Within r2SCAN, the 3C-gallium phosphide(110) surface (3.9 Å thick film) is found to have a calculated band gap E$_g$ of 2.22 eV. Experiment gives bulk GaP (zinc blende, F-43m) a band gap of 2.26 eV (indirect). A neutral Ti vacancy (site 1 of 2) in HfTi3O8 [C222] (36-atom cell) was studied in WC, where its total spin magnetic moment of the cell equals 4 μB and its largest atomic spin magnetic moment equals 0.856 μB. Within LDA, a nanosheet of Bi$_3$SbTe$_6$ [Pm] (layer count 1) is found to have a calculated lowest direct band-gap energy E$_{dir}$ of 1.099 eV. The (110) surface of stishovite (SiO2) [P42/mnm] (11.9 Å film) was studied in HSE06@PBE, where its VBM depth below vacuum equals 9.34 eV. In the lab, SiO2 (amorphous) shows an ionisation energy of 9.4 eV.